DFT results

When wurtzite aluminium phosphide (P6₃mc, no. 186) is calculated with PBE, the cell length a is 3.890 Å, the cell parameter along the c axis is 6.386 Å, the ρ is 2.299 g/cm3, the mean nearest-neighbour distance is 2.384 Å and the shortest interatomic distance is 2.384 Å. Measurements on AlP (cubic, F-43m) find a density of 2.4 g/cm³ (300 K).
We ran HSE06@PBE on the (100) facet of Zn₃S₂Se (Imm2, no. 44) (3.8 Å thick film) and found that its calculated direct gap E_g,dir is 3.899 eV.
When V₆As₅P (P6̄2m, no. 189) is calculated with PBEsol, the calculated band-gap energy is 0.0 eV.
We ran rev-vdW-DF2 on the (110) facet of Ga₄Pt (Ccce, no. 68) (5.0 Å thick film) (remark: doubtful) and found that its N(E) within ~0.2 eV of E_F is 0.386 states/eV per atom.
When MgZnO2 (R3m) is calculated with r2SCAN, the atomic volume is 12 Å^3/atom.
When Si-site Sn (SnSi) (4-fold site) in Si₅C₄Ge (I4̄, no. 82) (1 in every 20 substituted) is calculated with PBE, the calculated largest energy gap near the Fermi level is 0.935 eV and the calculated energy of the lowest unoccupied state relative to the highest occupied state is 0.935 eV.
We ran PBE on the (100) surface of TiMo3N2 (Imm2) (8.5 Å film) and found that its mean nearest-neighbour distance is 2.060 Å, its z_max − z_min of the slab's atomic positions is 6.724 Å and its shortest interatomic distance is 2.008 Å.
We ran r2SCAN on a neutral Zr vacancy (VZr) in ε-zirconium dihydride (24 atoms per supercell) and found that its N(E) within ~0.4 eV of E_F is 0.236 states/eV per atom.
When the (110) facet of lithium fluoride (LiF) (10.1 Å thick film) is calculated with r2SCAN, the mean nearest-neighbour distance is 1.931 Å, the z_max − z_min of the slab's atomic positions is 8.389 Å and the shortest interatomic distance is 1.873 Å.
We ran PBE on the (101̄0) facet of AlScN₂ (R3̄m, no. 166) (4.4 Å thick film) and found that its conduction band minimum below the vacuum level is 3.1 eV.
We ran PBE on the (110) facet of TiZrSi₄ (F222, no. 22) (8.6 Å thick film) and found that its N(E) within ~0.2 eV of E_F is 0.644 states/eV per atom.
When a neutral Si vacancy (VSi) in Si₄GeC₃ (P4̄3m, no. 215) (relative to the pure elements, supercell of 32 atoms) is calculated with RPBE (remark: doubtful: it includes the strain energy of another functional's geometry), the energy of formation is 0.6 eV.
When a neutral S-on-Pb antisite (SPb) in PbCdSSe (R3m, no. 160) (relative to the pure elements, supercell of 28 atoms) is calculated with PBEsol, the energy of formation is 2.0 eV.
We ran WC on the (100) surface of LaRh2As2 (P4/nmm) (4.3 Å film) (remark: doubtful: it includes the strain energy of another functional's geometry) and found that its specific surface energy is 1.2 J/m^2.
We ran r2SCAN on Al-site Si (SiAl) in titanium aluminide (TiAl) (P6̄m2, no. 187) (1 in every 18 substituted) and found that its N(E) within ~0.4 eV of E_F is 0.969 states/eV per atom.
We ran PET-OMat-S (machine-learned potential) on the (100) facet of CuNiCo (Imm2, no. 44) (4.9 Å thick film) and found that its specific surface energy is 2.2 J/m^2.
We ran MACE-MPA-0+D3(BJ) (machine-learned potential) on a neutral In vacancy (site 3 of 3) in In3GaSe4 (P3m1) (32-atom cell, from the pure elements) and found that its energy of formation is 2.2 eV.
When TaNbN (P3m1) is calculated with BLYP, the N(E) within ~0.2 eV of E_F is 0.384 states/eV per atom and the mean magnitude of the group velocity on the Fermi surface is 6.372 10⁵ m/s.
When a neutral I vacancy (VI) in PbFCl-type BaFI (24 atoms per supercell) is calculated with PBEsol, the average outward relaxation of the first-neighbor shell around the defect is -0.016 Å and the largest host-atom relaxation distance is 0.077 Å.
We ran PBE on the (001) facet of Pd₃Ti₂ (Cmcm, no. 63) (6.8 Å thick film) and found that its N(E) within ~0.2 eV of E_F is 0.970 states/eV per atom.
We ran PBEsol on a film, in (100) orientation, of Co₂ThAs₂ (slab thickness of about 8 Å, indexed in the ordered cell, Co atoms nearest the surface replaced with Ni) and found that its net magnetization is 0.0 μ_B/atom.
We ran HSEsol on a neutral Si vacancy (VSi) (site 2 of 5) in TiSi₅C₆ (P3m1, no. 156) (48 atoms per supercell) and found that its calculated largest energy gap near the Fermi level is 0.892 eV and its calculated energy of the lowest unoccupied state relative to the highest occupied state is 0.892 eV.
We ran PBE+D3(BJ) on Cd₂TeSe (Cm, no. 8) and found that its calculated band-gap energy is 0.5 eV.
When SnSiO₄ (Pmn2₁, no. 31) is calculated with LDA, the enthalpy of formation is -2.3 eV per atom.
When a neutral N vacancy (VN) in tungsten mononitride (WN) (P3m1, no. 156) (N-rich case, periodic cell with 36 atoms) is calculated with r2SCAN+D3(BJ), the energy of formation is 1.7 eV.
We ran PET-OMat-S (machine-learned potential) on Al₅Mo (P6₃22, no. 182) and found that its enthalpy of formation is -0.2 eV per atom.
We ran PBE on Zn8La4C4As3P (I4mm) and found that its ρ is 5.995 g/cm3, its mean nearest-neighbour distance is 2.306 Å, its cell length a is 8.058 Å, its cell parameter along the c axis is 11.80 Å, its mean bond length at the P site for 8-fold coordination is 2.865 Å and its mean bond length at the As site for 8-fold coordination is 2.909 Å.
We ran AM05 on Li-site Cd (CdLi) in AuLi₂P (P6₃/mmc, no. 194) (1 in every 16 substituted) (remark: doubtful: it includes the strain energy of another functional's geometry) and found that its substitution energy is 2.0 eV.
When In2SeS (P-3m1) is calculated with PET-OMat-S+D3(BJ) (machine-learned potential), the minimum optical phonon frequency ω_min at the Γ point (imaginary modes negative) is 19.00 cm-1.
When the (0001) facet of WSiGe (P3₂12, no. 153) (8.9 Å thick film) is calculated with HSE06, the calculated band-gap energy is 0.0 eV.
When NiIrRuPdSi₈ (P2/m, no. 10) is calculated with LDA (remark: doubtful: it includes the strain energy of another functional's geometry), the enthalpy of formation is -0.4 eV per atom.
We ran PBEsol on NbTaAlScO₈ (P2, no. 3) and found that its ρ is 6.104 g/cm3, its mean nearest-neighbour distance is 1.917 Å, its cell length a is 4.649 Å, its lattice parameter b is 5.577 Å, its cell parameter along the c axis is 4.971 Å and its lattice parameter β (conventional cell) is 90.12 degrees.